Simulation summary

crystal & symmetry & system & functional & electron work function [eV] \\
\hline
VFe$_{3}$Al$_{2}$ & P$\bar{3}$m1, No. 164 & (0001) surface & r2SCAN & 4.13 \\